MgBeSi$_{2}$N$_{4}$ (space group I-4); r2SCAN+rVV10; volumetric mass density 3.21 g/cc; E$_{hull}$ (compound itself excluded from the hull) 93 meV per atom; atomisation energy per atom 5.66 eV per atom
Co$_{4}$Rh$_{5}$Pt (space group Amm2); r²SCAN; volumetric mass density 12.04 g/cc; E$_{hull}$ (compound itself excluded from the hull) 42 meV per atom; atomisation energy per atom 5.19 eV per atom; electronic DOS g(E$_{F}$) 0.91 per eV per atom